{"compound": "the reaction CH2CH2CO* + O* → CHCH2CO* + OH* on Ir(100)", "method": "r2SCAN+rVV10//rev-vdW-DF2", "remark": "the same calculation in rev-vdW-DF2 missed its lab check", "E_a relative to separately adsorbed reactants [eV]": 0.94}